1. Mg3Zn2Sn [P4/mmm]: DFT (r2SCAN) volume 19 Å³ per atom
2. WMoS2Se2 [P-6m2]: optB88-vdW wavenumber of the lowest-lying optical phonon at the Brillouin zone centre (negative if imaginary) 25.39 cm^-1
3. Mg6CdO7 [I4/mmm]: SevenNet-0 (machine-learned potential) formation energy per atom -2.4 eV/atom
4. Hf2TiSe3Te3 [P3m1], at 0.5 GPa: r2SCAN+D3(BJ) electronic density of states near the Fermi level (within about 0.2 eV) 0.229 states/eV per atom
5. BaB2SnO6 [R-3], -1.5% biaxial strain in the (0001) plane: hybrid DFT (HSE06) calculated E_gap 5.7 eV
6. Zn2SSe [I-42d]: PET-OMat-S (machine-learned potential) wavenumber of the lowest-lying optical phonon at the Brillouin zone centre (negative if imaginary) 76.58 cm^-1
7. BeMg3SeTe3 [Cm]: DFT (r2SCAN) volume 29 Å³ per atom
8. Ga3Al2N4P [Cm], +2% biaxial strain in the (010) plane: DFT (PBEsol) volume 13 Å³ per atom
9. Rb2MnI5Br [I4mm]: PBEsol+DMFT maximum long-time d-shell magnetic moment in the paramagnetic phase 3.743 μB, largest instantaneous d-electron local moment 3.912 μB
10. La2ZnHgHf2As6 [Pm]: DFT (PBEsol) electronic density of states near the Fermi level (within about 0.4 eV) 0.170 states/eV per atom, Hill-averaged shear modulus GH 40.75 GPa, Hill Young's modulus EH 102.6 GPa, ω_max(Γ) of the simulation cell 223.6 cm^-1, VRH Poisson's ratio 0.259, polycrystalline longitudinal elastic wave velocity vl 3.868 km/s
11. Cu2In4SbPTe4 [C222]: PET-MAD-S 1.6 (machine-learned potential) wavenumber of the lowest-lying optical phonon at the Brillouin zone centre (negative if imaginary) 45.27 cm^-1
12. Mg2LaAg [F-43m]: DFT (PBEsol) lattice constant a 7.229 Å, crystallographic density Dx 5.193 g/cm3, average nearest-neighbor distance 3.130 Å
13. Hf2SnN MAX phase [P6_3/mmc]: DFT (LDA) volume 16 Å³ per atom
14. Ga2SSe2 [Imm2]: hybrid DFT (HSE06) lattice constant a 3.847 Å, lattice parameter b 11.43 Å, cell length c 5.607 Å, crystallographic density Dx 4.440 g/cm3, average nearest-neighbor distance 2.307 Å, average distance d_avg from Ga to the 4 nearest atoms 2.394 Å
15. TaNbW2Mo8 [P-1], -1.2% biaxial strain in the (100) plane: hybrid DFT (HSE06) volume 16 Å³ per atom
16. ScZrRuPt [F-43m], -1% biaxial strain in the (001) plane: MS2 volume 17 Å³ per atom
17. lithium hexafluorophosphate [Fm-3m]: hybrid DFT (HSE06) calculated minimum direct band gap 10.10 eV
18. WPtAg [P4/nmm], +1.2% biaxial strain in the (001) plane: DFT (r2SCAN) electronic density of states near the Fermi level (within about 0.2 eV) 0.399 states/eV per atom, strain energy Es 5.387 meV atom⁻¹, avg. in-plane stress (+ = tension) 4.316 GPa
19. HfMoS4 [C2/c]: rVV10 electronic density of states near the Fermi level (within about 0.4 eV) 0.510 states/eV per atom
20. Cd5ZnS5Se [P3m1]: DFT (PBEsol) directionally averaged hole effective mass (harmonic mean) 0.306 m_e, Hill-averaged shear modulus GH 18.53 GPa, Hill Young's modulus EH 50.51 GPa, C11 86.67 GPa, C12 51.01 GPa
21. MgCdHgS3 [P3m1]: DFT (PBEsol) crystallographic density Dx 4.947 g/cm3, average nearest-neighbor distance 2.491 Å, lattice constant a 4.104 Å, cell length c 9.974 Å, average distance from the S site to its 4 nearest neighbors 2.508 Å
22. CdPbSe2 [P4/mmm]: SevenNet-0 (machine-learned potential) volume 27 Å³ per atom
23. Zn5STe4 [R3m]: hybrid DFT (HSE06) (remark: doubtful: it includes the strain energy of another functional's geometry) formation energy per atom -0.6 eV/atom
24. Ba4ZnCuO6 [C2/m]: hybrid DFT (HSE06) calculated E_gap 2.1 eV